ωB97M-V//r²SCAN+rVV10 predicts that the reaction O-H* + Cu(dmap)2 → O-Cu(dmap)* + Hdmap (first ligand exchange; dmap = 1-dimethylamino-2-propoxo) on hydroxylated α-Al2O3(0001), with 15.3 bridging OH per nm² (1.37 nm² cell) (remark: not checked against measurements) has an adsorption energy before reaction (negative if bound) of -1.83 eV, an E$_{rxn}$ (separated products vs. separated reactants) of 0.06 eV, an E$_{rxn}$ at the most stable site found (separated products vs. separated reactants) of -0.35 eV, an energy of the adsorbed products relative to the separated reactants, before desorption of -0.83 eV and a ΔE$_{des}$ of the gaseous product of 0.89 eV. rev-vdW-DF2//r²SCAN+rVV10 gives the etch step SF6(g) → F (on 2 Au) + SF5 (on 2 Au), where the SF5 is held only through its F, with no bond from its S to the surface (SF6 breaking its S-F bond) on bare Au(111) (1.16 nm² cell) (remark: not checked against measurements) an adsorption energy before reaction (negative if bound) of -0.17 eV and a reaction energy from the separated reactants to the product of 0.13 eV.